Computed values

With scalar-relativistic MP2, we obtain for an isolated pair of neutral P and Zr atoms (lowest electronic state found, relative to the separate atoms) (remark: not checked against measurements) an interaction energy (1.2 Å apart) of 45.99 eV, an interaction energy (1.3 Å apart) of 29.31 eV, an interaction energy (1.4 Å apart) of 18.41 eV, an interaction energy (1.5 Å apart) of 10.65 eV, an interaction energy (1.6 Å apart) of 5.143 eV and an interaction energy (1.8 Å apart) of -1.235 eV.
Calculations on TaN (tantalum mononitride) (P-6m2) (WC structure, under uniaxial compressive stress along [2-1-10]) with RPBE yield a true compressive stress (at 0.8% compressive strain) of 4.39 GPa, a true compressive stress (at 2% compressive strain) of 11.6 GPa, a true compressive stress (at 4% compressive strain) of 25.4 GPa, a true compressive stress (at 6% compressive strain) of 41.4 GPa, a true compressive stress (at 8% compressive strain) of 59.2 GPa and a true compressive stress (at 10% compressive strain) of 79.6 GPa.